We ran r2SCAN meta-GGA on Ag2S6Sc2Sn (010) [No. 12] (11.2 Å thick film) and found that its valence band maximum below the vacuum level is 5.58 eV.
We ran HSE06 hybrid DFT on CuMgP (110) [No. 216] (10.2 Å thick film) and found that its valence band maximum below the vacuum level is 4.23 eV.